Computed values

Q: What does SCAN+rVV10 give for Hf_Ti in Ti4TaN4 (space group I4/m, no. 87) (site fraction 1/16) (remark: doubtful: it includes the strain energy of another functional's geometry)?
A: The substitution energy E_sub is 0.3 eV.

Task: estimate the vdW-DF-cx result for Y_Sc (site 1 of 2) in MgSc2GeO6 (space group R3, no. 146) (site fraction 1/14) (remark: doubtful: it includes the strain energy of another functional's geometry).
Answer: substitution energy E_sub 0.3 eV

Q: What does PET-OMAD-S (machine-learned potential) give for Ti substituting for Sn (site 1 of 2) in Sn6AsTe3S2 (space group C2/m) (1 in 18)?
A: The substitution energy E_sub is -1.3 eV.

Q: What does MS0 give for Pt_Ti in NiAs-type TiS (site fraction 1/18) (remark: doubtful: it includes the strain energy of another functional's geometry)?
A: The substitution energy E_sub is 3.5 eV.

Task: estimate the DFT (r2SCAN) result for Co_Al in Ti2AlN (space group P63/mmc, no. 194) (site fraction 1/8).
Answer: substitution energy E_sub 1.6 eV

Q: What does rev-vdW-DF2 give for Nb_Mo (site 2 of 4) in Mo4SSeTe6 (space group P1, no. 1) (site fraction 1/16) (remark: doubtful: it includes the strain energy of another functional's geometry)?
A: The substitution energy E_sub is -1.4 eV.

Q: What does r2SCAN+SOC give for Nb substituting for Hf in MgHfPt2Bi2 (space group Fdd2) (1 in 4) (remark: doubtful: it includes the strain energy of another functional's geometry)?
A: The substitution energy E_sub is 1.8 eV.

Q: What does DFT (PBEsol) give for Mg_Zn (next to 2 Cu and 10 Zn) in CuZn8 (space group I4/mmm, no. 139) (site fraction 1/24)?
A: The substitution energy E_sub is -0.1 eV.

Q: What does HSE06+D3(BJ) give for Pb_Sn in Hf3Sn2S2Se8 (space group P-3m1, no. 164) (site fraction 1/6) (remark: doubtful: it includes the strain energy of another functional's geometry)?
A: The substitution energy E_sub is 1.4 eV.

Task: estimate the DFT (r2SCAN) result for Zn_Ga in ordered Ga0.5Al0.5Te (space group P-6m2, no. 187) (site fraction 1/8) (remark: doubtful: it includes the strain energy of another functional's geometry).
Answer: substitution energy E_sub 0.5 eV

Q: What does SevenNet-l3i5 (machine-learned potential) give for Bi_Ga (site 1 of 3) in FeGa (space group R-3m, no. 166) (site fraction 1/13)?
A: The substitution energy E_sub is 2.3 eV.

Task: estimate the DFT (r2SCAN) result for Zn substituting for Ga in YPt6Ga (space group P4/mmm) (1 in 4).
Answer: substitution energy E_sub 0.3 eV

Q: What does DFT (PBEsol) give for In_Hg in Na3HgF6 (space group R3, no. 146) (site fraction 1/4)?
A: The substitution energy E_sub is -6.0 eV.

Task: estimate the r2SCAN+D3(BJ)-ATM result for Cd_Sn in CaLaPt4Sn2 (space group P-6m2, no. 187) (site fraction 1/8).
Answer: substitution energy E_sub 0.6 eV

Task: estimate the optB88-vdW result for Ba_Ca in CaNi3Al2 (space group P6/mmm, no. 191) (site fraction 1/6) (remark: doubtful: it includes the strain energy of another functional's geometry).
Answer: substitution energy E_sub 1.3 eV

Task: estimate the SevenNet-0 (machine-learned potential) result for Pd_Cu (next to 5 In and 9 Ni) in Ni5Cu3In4 (space group P3m1, no. 156) (site fraction 1/9).
Answer: substitution energy E_sub -0.7 eV